CdHg5SSe5 (P3m1) was studied in PET-MAD-S 1.6 (machine-learned potential), where its stiffness matrix element C44 equals 12.53 GPa, its Poisson's ratio (Hill) equals 0.363, its longitudinal acoustic velocity (polycrystalline average) equals 3.037 km s⁻¹, its polycrystalline transverse sound velocity equals 1.406 km s⁻¹ and its Debye temperature Θ$_D$ from the average sound velocity equals 153.5 K.
AlMg$_2$LiSe$_4$ (I$\bar{4}$, No. 82) was studied in SevenNet-l3i5 (machine-learned potential), where its stiffness matrix element C44 equals 21.08 GPa, its Poisson's ratio (Hill) equals 0.323, its longitudinal acoustic velocity (polycrystalline average) equals 4.254 km s⁻¹, its polycrystalline transverse sound velocity equals 2.177 km s⁻¹ and its Debye temperature Θ$_D$ from the average sound velocity equals 247.5 K.